Compound, Space group, Case, Functional, Remark, Result
rhombohedral ordered Cs0.5RbNa1.5P, R-3m, -, GGA-PBEsol, -, incompressibility 13 GPa
monoclinic ordered AlP0.6As0.4, C2, lattice fixed to that of Ga5P3As2, r²SCAN, without LO-TO splitting, top zone-centre optical mode 438 cm^-1